Calculated properties

1. a single B adatom on Ir(100): GGA-PBEsol (remark: not checked against measurements) adatom adsorption energy, E_ads = E(slab+atom) − E(slab) − E(atom) -8.199 eV
2. Co/Cu(100) (single adatom, 3% biaxial compression): RPBE (remark: the same calculation in r2SCAN+rVV10 missed its lab check on metal adatoms) adatom adsorption energy, E_ads = E(slab+atom) − E(slab) − E(atom) -2.624 eV
3. a single Rh adatom on Pt(111): RPBE (remark: the same calculation in r2SCAN+rVV10 missed its lab check on metal adatoms) adatom adsorption energy, E_ads = E(slab+atom) − E(slab) − E(atom) -3.600 eV
4. lone Na ad-atom on Mo(100): r2SCAN+rVV10 (remark: this method missed its lab check on metal adatoms; the slab's magnetism may be an artefact) adatom adsorption energy, E_ads = E(slab+atom) − E(slab) − E(atom) -2.018 eV
5. isolated Mn adatom on the bare GaAs(110) surface: r2SCAN+rVV10 (remark: this method missed its lab check on metal adatoms) adatom adsorption energy, E_ads = E(slab+atom) − E(slab) − E(atom) -2.333 eV
6. lone B ad-atom on W(100): GGA-PBEsol (remark: not checked against measurements) adatom adsorption energy, E_ads = E(slab+atom) − E(slab) − E(atom) -8.216 eV
7. Mo/Au(111) (single adatom, 1.5% biaxial compression): RPBE (remark: the same calculation in r2SCAN+rVV10 missed its lab check on metal adatoms; the adatom is metastable, as it's lower once it enters or rearranges the surface) adatom adsorption energy, E_ads = E(slab+atom) − E(slab) − E(atom) -1.965 eV
8. single Pd adatom, θ-TaN(0001) with full NH coverage in place of the next N: r2SCAN+rVV10 (remark: this method missed its lab check on metal adatoms; the program warned about an electronic state; the slab's magnetism may be an artefact; an idealized termination) adatom adsorption energy, E_ads = E(slab+atom) − E(slab) − E(atom) -1.371 eV
9. isolated Na atom on pristine W2N(001) (tetragonal, prototype β-Mo2N): RPBE (remark: the same calculation in r2SCAN+rVV10 missed its lab check on metal adatoms; the surface is metastable, as it has a lower form) adatom adsorption energy, E_ads = E(slab+atom) − E(slab) − E(atom) -1.411 eV
10. isolated Ta adatom on the bare ZrN(100) surface: RPBE (remark: the same calculation in r2SCAN+rVV10 missed its lab check on metal adatoms; the program warned about an electronic state) adatom adsorption energy, E_ads = E(slab+atom) − E(slab) − E(atom) -3.911 eV
11. isolated Sn adatom on the bare RuAl(110) surface: RPBE (remark: the same calculation in r2SCAN+rVV10 missed its lab check on metal adatoms) adatom adsorption energy, E_ads = E(slab+atom) − E(slab) − E(atom) -3.813 eV
12. a single Ge adatom on Si(111), with one Cl on each top Si atom: GGA-PBEsol (remark: not checked against measurements; the adatom is metastable, as it's lower once it enters or rearranges the surface) adatom adsorption energy, E_ads = E(slab+atom) − E(slab) − E(atom) -1.586 eV
13. a single Ta adatom on monolayer MoTe2: GGA-PBEsol (remark: the same calculation in r2SCAN+rVV10 missed its lab check on metal adatoms; a closer site of lower spin may have been missed; the adatom is metastable, as it's lower once it enters or rearranges the surface) adatom adsorption energy, E_ads = E(slab+atom) − E(slab) − E(atom) -2.759 eV
14. a single W adatom on bare TiC(100): rev-vdW-DF2 (remark: the same calculation in r2SCAN+rVV10 missed its lab check on metal adatoms) adatom adsorption energy, E_ads = E(slab+atom) − E(slab) − E(atom) -5.611 eV
15. a single Ni adatom on Mg(0001): RPBE (remark: the same calculation in r2SCAN+rVV10 missed its lab check on metal adatoms; the adatom is metastable, as it's lower once it enters or rearranges the surface) adatom adsorption energy, E_ads = E(slab+atom) − E(slab) − E(atom) -2.836 eV
16. lone Fe ad-atom on Ti(0001): GGA-PBEsol (remark: the same calculation in r2SCAN+rVV10 missed its lab check on metal adatoms; the program warned about an electronic state; functionals disagree on its spin) adatom adsorption energy, E_ads = E(slab+atom) − E(slab) − E(atom) -5.258 eV
17. a single Pb adatom on bare NiSi(010), in the setting Pnma, whose b is the shortest axis: r2SCAN+rVV10 (remark: this method missed its lab check on metal adatoms; the thin slab distorts; the surface is metastable, as it has a lower form) adatom adsorption energy, E_ads = E(slab+atom) − E(slab) − E(atom) -4.000 eV
18. single rhenium adatom supported on monolayer ZrS2 in the 1T phase: rev-vdW-DF2 (remark: the same calculation in r2SCAN+rVV10 missed its lab check on metal adatoms) adatom adsorption energy, E_ads = E(slab+atom) − E(slab) − E(atom) -4.793 eV
19. single Nb adatom on the adsorbate-free W-terminated WC(0001) face: rev-vdW-DF2 (remark: the same calculation in r2SCAN+rVV10 missed its lab check on metal adatoms) adatom adsorption energy, E_ads = E(slab+atom) − E(slab) − E(atom) -6.244 eV
20. a single Ru adatom on Ta(110) with Ge in a quarter of its top layer: r2SCAN+rVV10 (remark: this method missed its lab check on metal adatoms; the clean slab's structure differs between functionals; the added element's arrangement is assumed) adatom adsorption energy, E_ads = E(slab+atom) − E(slab) − E(atom) -6.711 eV
21. a single Ir adatom on monolayer MoS2: rev-vdW-DF2 (remark: the same calculation in r2SCAN+rVV10 missed its lab check on metal adatoms) adatom adsorption energy, E_ads = E(slab+atom) − E(slab) − E(atom) -3.451 eV
22. a single Nb adatom on Fe(100): r2SCAN+rVV10 (remark: this method missed its lab check on metal adatoms; functionals disagree on its spin) adatom adsorption energy, E_ads = E(slab+atom) − E(slab) − E(atom) -5.387 eV
23. single Fe adatom on H/Ru(0001) (θ_H = 1 ML in fcc hollows): r2SCAN+rVV10 (remark: this method missed its lab check on metal adatoms) adatom adsorption energy, E_ads = E(slab+atom) − E(slab) − E(atom) -3.307 eV
24. lone Rh ad-atom on Re(0001): r2SCAN+rVV10 (remark: this method missed its lab check on metal adatoms) adatom adsorption energy, E_ads = E(slab+atom) − E(slab) − E(atom) -5.378 eV
25. one titanium atom adsorbed on the bare (001) face of β-phase Mo2N: RPBE (remark: the same calculation in r2SCAN+rVV10 missed its lab check on metal adatoms) adatom adsorption energy, E_ads = E(slab+atom) − E(slab) − E(atom) -3.887 eV
26. lone Na ad-atom on Zn(0001): r2SCAN+rVV10 (remark: this method missed its lab check on metal adatoms) adatom adsorption energy, E_ads = E(slab+atom) − E(slab) − E(atom) -1.205 eV
27. a single Sb adatom on Al(111): r2SCAN+rVV10 (remark: not checked against measurements) adatom adsorption energy, E_ads = E(slab+atom) − E(slab) − E(atom) -3.266 eV
28. a single Al adatom on monolayer WS2 under 1.5% of biaxial tension: HSE06+D3(BJ)//r2SCAN+rVV10 (remark: the same calculation in r2SCAN+rVV10 missed its lab check on metal adatoms; the program warned about an electronic state; may depend on the cell and k-mesh) adatom adsorption energy, E_ads = E(slab+atom) − E(slab) − E(atom) -1.372 eV
29. isolated Sb adatom on graphene: GGA-PBEsol (remark: not checked against measurements) adatom adsorption energy, E_ads = E(slab+atom) − E(slab) − E(atom) -0.041 eV
30. a single Mo adatom on Rh(111) with a quarter monolayer of N: RPBE (remark: the same calculation in r2SCAN+rVV10 missed its lab check on metal adatoms; the added element's arrangement is assumed) adatom adsorption energy, E_ads = E(slab+atom) − E(slab) − E(atom) -5.615 eV
31. a single Co adatom on bare NiAl(110): RPBE (remark: the same calculation in r2SCAN+rVV10 missed its lab check on metal adatoms) adatom adsorption energy, E_ads = E(slab+atom) − E(slab) − E(atom) -2.949 eV
32. single silicon adatom supported on monolayer HfSe2 in the 1T phase: GGA-PBEsol (remark: not checked against measurements) adatom adsorption energy, E_ads = E(slab+atom) − E(slab) − E(atom) -3.211 eV